Simulation summary

reaction MoH2(cyclo[CCHCHCHCH])(Cp)* → MoH2(Cp)* + cyclo[CCHCHCHCH]* on Mo(321) / rev-vdW-DF2 (remark: this method missed its lab check) / transition-state energy relative to the adsorbed reactant 0.47 eV